Computed values

We ran r2SCAN with spin–orbit coupling on Lu2HgS4 (space group No. 227) and found that its spin-orbit splitting energy Δ_0 of the valence band is 0.069 eV, its spin-splitting energy ΔE (VB) is 0.00 meV, its valence-band spin-splitting constant is 0.00 eV Å, its SOC-induced conduction-band spin splitting is 0.00 meV and its conduction-band spin-splitting coefficient α is 0.00 eV Å.
We ran r2SCAN with spin–orbit coupling on ScRhTe (space group F-43m) and found that its spin-orbit splitting energy Δ_0 of the valence band is 0.24 eV, its spin-splitting energy ΔE (VB) is 0.00 meV and its SOC-induced conduction-band spin splitting is 0.00 meV.
We ran r2SCAN with spin–orbit coupling on Ba2SrO3 (space group No. 164) and found that its spin-orbit splitting energy Δ_0 of the valence band is 0.21 eV, its spin-splitting energy ΔE (VB) is 0.00 meV, its valence-band spin-splitting constant is 0.00 eV Å, its SOC-induced conduction-band spin splitting is 0.00 meV and its conduction-band spin-splitting coefficient α is 0.00 eV Å.
When Cu2InGaSe4 (space group I-4) is calculated with r2SCAN with spin–orbit coupling, the spin-orbit splitting energy Δ_0 of the valence band is 0.13 eV, the spin-splitting energy ΔE (VB) is 1 meV, the valence-band spin-splitting constant is 0.07 eV Å, the SOC-induced conduction-band spin splitting is 0.00 meV and the conduction-band spin-splitting coefficient α is 0.15 eV Å.
We ran r2SCAN with spin–orbit coupling on ordered CdSnAs0.5P1.5 (space group No. 5) and found that its spin-orbit splitting energy Δ_0 of the valence band is 0.14 eV, its spin-splitting energy ΔE (VB) is 2 meV, its valence-band spin-splitting constant is 0.39 eV Å, its SOC-induced conduction-band spin splitting is 1 meV and its conduction-band spin-splitting coefficient α is 0.25 eV Å.
When NaSr2YSe4 (space group P2/m) is calculated with r2SCAN with spin–orbit coupling, the spin-orbit splitting energy Δ_0 of the valence band is 0.38 eV, the spin-splitting energy ΔE (VB) is 0.00 meV, the valence-band spin-splitting constant is 0.00 eV Å, the SOC-induced conduction-band spin splitting is 0.00 meV and the conduction-band spin-splitting coefficient α is 0.00 eV Å.
We ran r2SCAN with spin–orbit coupling on Cu2CdGeTe2S2 (space group No. 5) and found that its spin-orbit splitting energy Δ_0 of the valence band is 0.20 eV, its spin-splitting energy ΔE (VB) is 26 meV, its valence-band spin-splitting constant is 1.1 eV Å, its SOC-induced conduction-band spin splitting is 22 meV and its conduction-band spin-splitting coefficient α is 0.97 eV Å.
When Zn2SnSiAs4 (space group I-42m) is calculated with r2SCAN with spin–orbit coupling, the spin-orbit splitting energy Δ_0 of the valence band is 0.28 eV, the spin-splitting energy ΔE (VB) is 0.00 meV, the valence-band spin-splitting constant is 0.15 eV Å, the SOC-induced conduction-band spin splitting is 0.00 meV and the conduction-band spin-splitting coefficient α is 0.20 eV Å.